DFT results

Compound, Space group, Case, Method, Remark, Result, observed
cubic LiCa4B3N6, "Im-3m, no. 229", -, LDA, -, static relative permittivity 13.6, -
monoclinic Ti2IClBr4, "Pm, no. 6", on the lattice of Zr2IClBr4, rVV10, -, lowest optical-branch frequency at the BZ center (negative for an imaginary mode) 33.87 cm^-1, -
orthorhombic RuIr5, "Cmmm, no. 65", +3% biaxial strain in the (001) plane, LDA, -, DOS near EF (about ±0.2 eV) 0.949 states/eV per atom, -
tetragonal ZnGa6SiN8, "P-42m, no. 111", -, HISS+SOC, -, computed smallest direct gap 3.898 eV, -
CsB2NbO6, R-3m, -, r2SCAN, doubtful, hole conductivity effective mass (directional harmonic mean) 1.889 mₑ, -
monoclinic VSeBr, "P2_1/m, no. 11", -, HSE06+D3, "doubtful: the k-points may have missed a band edge, or a crossing of bands", computed VBM–CBM gap 1.33 eV, -
cubic BaHg, "Pm-3m, no. 221", -, r2SCAN, -, V/N 36.5 Å3/atom, -
ScInN2, Pmmn, "-3% uniaxial strain along [001], other dimensions held", OFR2, -, "E_strain 13.19 meV atom⁻¹; σ (uniaxial, tension positive) -11.86 GPa", -
tetragonal SrAl2S4, "I422, no. 97", -, rev-vdW-DF2, -, enthalpy of formation -1.61 eV/atom, -
GeSi2, I41/amd, "+2% uniaxial strain along [100], other dimensions held", PBEsol, -, "E_strain 4.243 meV atom⁻¹; σ (uniaxial, tension positive) 3.288 GPa", -
HfO2, Pca21, -3% uniaxial strain along [001], r2SCAN, without LO-TO splitting, highest optical phonon frequency at Γ 755 cm^-1, "unstrained HfO2 (monoclinic, P21/c): highest zone-centre phonon 774 cm⁻¹ (highest Raman-active mode, Raman spectroscopy)"
monoclinic HfNbV2C4, "P2/m, no. 10", -, rSCAN, -, DOS near EF (about ±0.2 eV) 0.452 states/eV per atom, -
cubic GaVO4, "F-43m, no. 216", -, PBEsol+U, -, computed VBM–CBM gap 3.62 eV, -
trigonal YHf2N3, "P-3m1, no. 164", -, PET-OMat-S (machine-learned potential), -, lowest optical-branch frequency at the BZ center (negative for an imaginary mode) 98.77 cm^-1, -
cubic MnRuCoAl, "F-43m, no. 216", -, PET-OMat-S (machine-learned potential), -, polycrystalline longitudinal elastic wave velocity vl 6.661 km/s; isotropic aggregate VS 3.678 km/s; Debye temperature (elastic) 526.5 K, -
Cs2Na2Mg4As3P, I4mm, at 4 GPa, r2SCAN, -, computed smallest direct gap 1.611 eV, -